Computed values

1. gaseous AlCl(NCO), name: chloro(isocyanato)aluminium: ωB97M-V//ωB97X-D3(BJ) Al 3s share of the orbital emptied by vertical ionization 48 %, Al 3p share of the orbital emptied by vertical ionization 22 %, Cl 3p share of the orbital emptied by vertical ionization 13 %, N 2p share of the orbital emptied by vertical ionization 5 %, share of the orbital emptied by vertical ionization that lies outside the free atoms' occupied shells 6 %, root-mean-square radius of the orbital emptied by vertical ionization 1.8 Å